Calculated properties

Q: What does DD-PBE0 on HSE06 geometries give for a germanium–magnesium defect pair (GeAl–MgAl) in AlN (charge -1, spin 1/2, about C1 symmetry, nucleus: N with 3 Al at 1.86 to 1.88 Å and 1 Ge at 1.99 Å, 1.99 Å from the atom with the most spin) (remark: this charge is never the stable one)?
A: The a_iso(¹⁴N) is 74.4 MHz, the nitrogen-14 anisotropic hyperfine parameter (A∥ − a)/2 is 6.57 MHz, the ¹⁴N nuclear quadrupole coupling constant is 1.25 MHz and the spin density integrated over the atom's Voronoi cell is 0.148 electrons.

Q: What does r2SCAN on HSE06 geometries give for C on N's site next to Mg on B's site in BN (space group F-43m) (charge -1, spin 1/2, about C3v symmetry, nucleus: N with 4 B at 1.55 to 1.58 Å, 2.6 Å from the atom with the most spin, mean of 6 alike) (remark: in a test radical the isotropic part was over 25% off the all-electron value)?
A: The a_iso(¹⁴N) is 1.06 MHz and the nitrogen-14 anisotropic hyperfine parameter (A∥ − a)/2 is 0.42 MHz.

Task: estimate the r2SCAN on HSE06 geometries result for cadmium on the silicon site (CdSi) in β-Si3N4 (charge 0, spin 1, about Cs symmetry, nucleus: N with 3 Si at 1.74 to 1.77 Å, 2.86 Å from the atom with the most spin, mean of 2 alike) (remark: in a test radical the isotropic part was over 25% off the all-electron value).
Answer: a_iso(¹⁴N) 2.84 MHz and nitrogen-14 anisotropic hyperfine parameter (A∥ − a)/2 2.09 MHz

Q: What does r2SCAN on HSE06 geometries give for an iron–lithium defect pair (FeGa–LiGa) in GaN (charge +1, spin 3, about Cs symmetry, nucleus: N with 1 Fe at 1.84 Å, 2 Ga at 1.96 Å and 1 Li at 2.04 Å, 1.84 Å from the atom with the most spin) (remark: may be spin-contaminated; in a test radical the isotropic part was over 25% off the all-electron value)?
A: The a_iso(¹⁴N) is 2.53 MHz and the nitrogen-14 anisotropic hyperfine parameter (A∥ − a)/2 is -2.31 MHz.

Q: What does DD-PBE0 on HSE06 geometries give for an aluminum–boron defect pair (AlSi–BSi) in Si2N2O (space group Cmc21) (charge -1, spin 1/2, about C1 symmetry, nucleus: N with 3 Si at 1.72 to 1.74 Å, 2.85 Å from the atom with the most spin)?
A: The a_iso(¹⁴N) is 4.18 MHz, the nitrogen-14 anisotropic hyperfine parameter (A∥ − a)/2 is 1.48 MHz, the ¹⁴N nuclear quadrupole coupling constant is -2.25 MHz and the spin density integrated over the atom's Voronoi cell is 0.024 electrons.